We ran rev-vdW-DF2 on the reaction CH3NCCH2* → CH3NCCH* + H* on Ru(10-11) (remark: not checked against measurements) and found that its reaction energy (each species adsorbed separately) is -0.29 eV.
When the H-transfer step from adsorbed CH₃CCHCCH to the Mo(321) surface, CH₃CCHCCH* → CH₂CCHCCH* + H* is calculated with rev-vdW-DF2 (remark: not checked against measurements), the reaction energy (each species adsorbed separately) is -0.21 eV.
When the reaction Si-O + H2O → Si-OH + H-O of one molecule with one Si-O bond in regular-density glassy SiO₂ (structure created by bond switching) (a single typical 1.6 Å bond between the attacked Si (bound to 4 O) and the leaving O (bound to 2 Si, bond angle 156°)) is calculated with PBE0-D3(BJ) on r2SCAN+rVV10 geometries (remark: the same calculation in r2SCAN+rVV10 missed its lab check on reaction energies; the glass is a bond-switching model), the reaction energy (from the free gas and the empty glass, negative if favourable) is 0.45 eV.